Simulation summary

SOGGA gives a substitutional arsenic impurity at the nitrogen site (next to 3 Sc and 3 Zr) in Sc$_3$Zr$_5$N$_8$ (space group R$\bar{3}$m) (substituted fraction x = 1/16) a density of states within about 0.4 eV of the Fermi level of 0.277 states/eV per atom.
r2SCAN predicts that a substitutional gold impurity at the silver site in Mg$_2$NiAg (space group P4/mmm) (substituted fraction x = 1/8) has a change in volume per atom of -0.498 %.
r²SCAN+D3(BJ) predicts that a substitutional bismuth impurity at the selenium site (site 7 of 7) in ordered Hf$_{0.75}$Zr$_{0.25}$S$_{0.25}$Se$_{1.75}$ (space group P3m1) (substituted fraction x = 1/21) has a substitution energy of 3.21 eV.
r2SCAN gives the (11$\bar{2}$0) facet of Mg$_2$LaAu$_4$Zn (space group R$\bar{3}$m) (11.3 Å slab) (remark: doubtful) a density of states within about 0.2 eV of the Fermi level of 0.541 states/eV per atom.
PBEsol gives a substitutional gallium impurity at the indium site in Gd$_4$RhIn (space group F$\bar{4}$3m) (substituted fraction x = 1/4) a lattice constant a of 13.50 Å, a mean distance from the doped site to its 12 nearest neighbours of 3.269 Å and a change in volume per atom of -1.236 %.
HSE06 gives ordered Mg$_2$Si$_{0.25}$Ge$_{0.75}$ (space group Pm$\bar{3}$m) a calculated widest gap near the Fermi level of 0.486 eV and a calculated gap between filled and empty levels of 0.486 eV.
PBEsol gives a neutral potassium vacancy defect (site 2 of 3) in K$_5$F$_4$Cl (space group R$\bar{3}$m) (supercell size: 40 atoms, reference: pure elements) a formation energy of 4.92 eV.
HSE06 predicts that Ag substituting for Ge in GeBi2Te4 (space group R-3m) (1 in 4) (remark: doubtful: it includes the strain energy of another functional's geometry) has a substitution energy of 0.33 eV.
MACE-MPA-0 (machine-learned potential) gives the (010) surface of FeNi5 (space group Cmmm) (5.2 Å film) a surface energy of 2.14 J/m².
r2SCAN predicts that ordered Rb$_{0.5}$Cs$_{0.5}$Au$_2$P (space group F222) has a volume of 32.9 Å³ per atom.
r²SCAN-L gives a neutral H interstitial in Pd2AuIn (space group P4/mmm) (32-atom cell, from the pure elements) (remark: doubtful: it includes the strain energy of another functional's geometry) a formation energy of 0.40 eV.
PBEsol gives a substitutional zinc impurity at the indium site (site 3 of 3) in ordered In$_{0.75}$Ga$_{0.25}$As (space group P$\bar{4}$m2) (substituted fraction x = 1/12) a substitution energy of 0.52 eV.